| Formula | Space group | Case | Method | Remark | Result |
|---|---|---|---|---|---|
| elementary step Al(CH3CH(CH2)CH3)3F* → Al(CH3CH(CH2)CH3)2F* + CH3CH(CH2)CH3* over the Al-terminated (110) surface of Al3Ta | - | - | rev-vdW-DF2 | this method puts whole depositions too far uphill | ΔE_rxn (species adsorbed separately) -0.39 eV |
| amorphous Si3N4 with 4.3 NH2 and 4.3 NH per nm² | - | reaction N-H* + HfCp(NMe2)3 → N-Hf(C5H5)(NMe2)2* + HNMe2 (HfCp(NMe2)3 = (cyclopentadienyl)tris(dimethylamido)hafnium) at a full inhibitor layer of 2,2,6,6-tetramethyl-3,5-heptanedione (enol) (bound by Hthd + NH2* → C11H19O2* + NH3; 1.7 per nm²), less one molecule per cell,, 1.16 nm² cell | r2SCAN+rVV10 | one patch of a glass that a learned potential made; the reference layer relaxed to a lower form; the slab has a lower form | transition-state Bader charge of the reacting H atom 0.47 e; transition-state Bader charge of the reacting Hf atom 2.39 e |
| Ru growth on Ru(0001) by thermal ALD, half-cycle A: RuO4, half-cycle B: CH3CH(CH3)OH | - | doses: 10 Pa for 2 s then 100 Pa for 10 s, with 5 s purges | a mean-field microkinetic model on RPBE//rev-vdW-DF2 (worse than guessing on published processes) | this model missed its lab check; no growth of Ru, with solid RuO2 favoured; that may be false, as this functional puts deposition too far uphill | net growth per cycle of ruthenium at a deposition temperature of 200 °C 0.00 atoms/nm²; net growth per cycle of ruthenium at a deposition temperature of 300 °C 0.00 atoms/nm² |
| the reaction SiHCl3* → SiHCl2* + Cl* on Si-terminated Mo5Si3(110) | - | - | rev-vdW-DF2 | not checked against measurements | ΔE_rxn (species adsorbed separately) -2.00 eV |
| interstitial hydrogen in amorphous indium gallium oxide (In:Ga = 2:1) | - | 180-atom model no. 4 | HISS | a learned potential made the glass; the activation energy is too high, to judge by measurements | long-range migration barrier from the lowest-energy site, charge state +1 1.21 eV |
| isolated neutral Os–Pb diatomic system | - | projectile: Os, target: Pb at rest, energy: lab frame, scattering: classical, potential: repulsive part, state: lowest found | scalar-relativistic r2SCAN | not checked against measurements | S_n at 192 eV 574 eV Å²; S_n at 575 eV 1140 eV Å²; S_n at 1918 eV 2240 eV Å²; S_n at 5754 eV 3910 eV Å² |
| Ag_4 on the (101) surface of α-cristobalite SiO2 bearing 4.9 F atoms per nm² | - | unreacted on the surface | HSE06+D3(BJ)//r2SCAN+rVV10 | the same calculation in r2SCAN+rVV10 missed its lab check | energy of the heaped or upright form less the flat-lying form 0.03 eV |
| pristine Ta(110) | - | surface Ta atom (bonded to 10 Ta, and to Cl and Al of the adsorbate; 0.1 Å above the adsorbate-free surface's top heavy atom) beside reacted AlCl3 (split into Al (on Ta) and 3 × Cl (on Ta)), coverage = 0.81/nm2 | RPBE ΔSCF on r2SCAN+rVV10 geometries | its lab check passed, but had no case like this; other products may be lower | Ta 4f7/2 core-level binding energy (CLBE, Fermi-level reference, aligned to one measured peak) 22.10 eV; Ta 4f7/2 BE shift from the substrate signal 0.54 eV |
| Cu2O(100) slab with 5.6 bridge-bonded OH per nm² (native Cu oxide model) | - | tricarbonyl(trimethylenemethane)ruthenium adsorbed on a full inhibitor layer of acetylacetone (enol) (bound by Hacac + OH* → C5H7O2* + H2O; 2.8 per nm²), slab cell with a surface area of 1.43 nm² | r2SCAN+rVV10 | not checked against measurements | molecular adsorption energy (negative if bound) -0.42 eV |
| Si(100)-2×1 fully covered by Br-Si-Si-Br dimers | - | one impact of a neutral 5 eV H atom, incident along the normal, aimed at a point 0.1 Å from the highest Si atom, on a line that passes 0.77 Å from Br 2.1 Å above the top and 0.10 Å from Si at the top, slab at 0 K, depths below the host's highest atom, negative above it | r2SCAN molecular dynamics | the total energy wasn't well conserved; one trajectory, not a mean | potential energy gain after 0.3 fs -0.02 eV; potential energy gain after 2.3 fs -0.02 eV; potential energy gain after 4.4 fs 0.08 eV; potential energy gain after 6.4 fs 0.55 eV; potential energy gain after 8.9 fs 1.81 eV; potential energy gain after 11.1 fs 0.17 eV |
| the reaction SiH2Cl* → SiHCl* + H* on Ru/Si-terminated CsCl-type RuSi(110) | - | - | rev-vdW-DF2 | - | TS Si···H distance (bond cleavage) 3.51 Å; ν_imag of the transition state (magnitude, slab frozen) 472 cm-1; Bader charge on the adsorbate in the transition state (net) 0.06 e; zero-point energy contribution to the forward activation barrier -0.09 eV |
| monoclinic Ga2O3 | - | vacancy-H pair (V_O–H_i), 3-fold Ga-coordinated O site, mean distance 1.91 Å, total magnetic moment 0 μB for q = +3 and 1 μB for q = +2, metastable configuration for q = +3 | HISS | it has rearranged away from the named sites; one charge is never the lowest (negative U); the pair isn't bound at some charges | ΔQ (+3/+2) 6.79 amu^½ Å; peak atomic displacement for the +3/+2 charge-state pair 0.71 Å |
| decomposition of surface-bound Al(CH3CH(CH2)CH3)(Me-amd) to adsorbed Al(CH3CH(CH2)CH3) and adsorbed N,N'-dimethylacetamidinate on the Al/Rh-terminated (110) face of RhAl | - | Me-amd: N,N'-dimethylacetamidinate | r2SCAN+rVV10//rev-vdW-DF2 | the same calculation in rev-vdW-DF2 missed its lab check; DFT didn't follow the whole path | energy barrier for the surface reaction from the adsorbed initial state 0.49 eV |
| gaseous Fe(dmap)2 | - | dmap: 1-dimethylamino-2-propoxo | PBE0-D3(BJ) | a ground state's spin is unsure | magnitude of the dipole moment 2.97 D; E(HOMO) -5.03 eV; calculated HOMO–LUMO gap 4.71 eV; zero-point correction 904.0 kJ mol⁻¹; S° at T = 298 K 589 J/(mol K); strongest infrared absorption peak, harmonic wavenumber 2995 cm-1 |
| gas-phase ion-pair formation e⁻ + HfCl3(OSiMe3) → HfCl2(OSiMe3)⁺ (rearranged) + Cl⁻ + e⁻ | - | - | r2SCAN-D4//ωB97X-D3(BJ) | not checked against measurements | thermochemical threshold at 0 K 8.21 eV |
| a-InGaZnO4 at a low density of 4.75 g/cm³ | - | In atom (bonded to 5 O and 1 H; to 6 O without the defect; 2.20 Å from the defect) at interstitial H (charge -1; as H on metal; nearest metals Zn at 1.7 Å, In at 2.2 Å, In at 2.2 Å, Ga at 2.9 Å and In at 3.3 Å) | LAK on r2SCAN geometries | such values missed their lab check, which had only other elements; a learned potential made the glass; usually not the lowest form at this charge; includes a lasting rearrangement of the glass | ¹¹⁵In NMR quadrupolar coupling parameter C_Q -227 MHz |
| amorphous ternary oxide containing indium and zinc in a mole ratio of 1 to 5 | - | O atom (bonded to 2 In and 2 Zn; 3.49 Å from the defect) at an O vacancy (charge +2; the missing O was bonded to 4 Zn; nearest metals Zn at 1.7 Å, Zn at 2.1 Å, Zn at 2.9 Å, Zn at 2.9 Å and Zn at 3.0 Å) | r²SCAN | such values missed their lab check; a learned potential made the glass | nuclear quadrupole coupling constant C_Q of ¹⁷O 1.97 MHz; quadrupolar asymmetry 0.62 |
| tetragonal HfAg | P4/nmm | r2SCAN-relaxed structure | r2SCAN + Boltzmann transport with a constant relaxation time | this method missed its lab check on Hall coefficients for a constant mean free path; a component's sign depends on the scattering that is assumed | initial slope dρ_H/dB of the ordinary Hall resistivity for B ∥ a at 295 K (negative if electron-like) -0.106 ×10⁻¹⁰ m³/C; low-field ordinary Hall coeff. (295 K, B ∥ c, n-type negative) 1.22 ×10⁻¹⁰ m³/C; directionally averaged low-field Hall coefficient R_0 at T = 295 K 0.337 ×10⁻¹⁰ m³/C |
| hexagonal SiC | P6_3mc | 4H, uniaxial tensile stress along [0001] | PBEsol | not checked against measurements | engineering strain corresponding to the ideal tensile strength 15 % |
| wurtzite ZnO | P63mc | Ta on Zn's site | r²SCAN | - | net atomic charge of Ta from Bader analysis, defect charge state +3 2.85 e |
| perovskite-type BaTiO3 in which tin replaces 4 of the titanium atoms in 8 formula units | - | 1 SQS, stress = 0, SG Cc, pseudocubic a ≤ b ≤ c | PBEsol | the same calculation in PBEsol on the r2SCAN+rVV10 structure missed its lab check | ε_∞ along a 5.22; ε^∞_bb 5.19; clamped-ion dielectric constant in the c direction 5.19 |
| gas-phase dissociative ionization e⁻ + GaCl2(dmae) → GaCl(dmae)⁺ + Cl + 2 e⁻ | - | dmae: 2-dimethylaminoethoxo | B2GP-PLYP-D3(BJ)//ωB97X-D3(BJ) | not checked against measurements | thermochemical threshold at 0 K 10.58 eV |
| freestanding (100)-oriented monoclinic ZrO2 (P21/c) thin film with a thickness of 7 cation layers | - | zero adsorbate coverage | r2SCAN+rVV10 | not checked against measurements | tensile (+) or compressive (−) surface stress along the cell's 5.23 Å axis 1.77 N/m; surface stress f_⊥ (perpendicular to the 5.23 Å cell edge, positive for tension) 1.48 N/m; magnitude of the shear component of the surface stress along the 5.23 Å axis 2.48 N/m |
| InP (F-43m) with Be on 3.7% of the In sites (7.3×10²⁰ cm⁻³) | - | periodic array of neutral dopants, at the undoped r2SCAN+rVV10 lattice, no spin-orbit coupling | LAK on r2SCAN geometries | the same calculation in HSE06 missed its lab check | calculated doping-induced change in the separation of the host-like conduction and valence band edges 0.002 eV |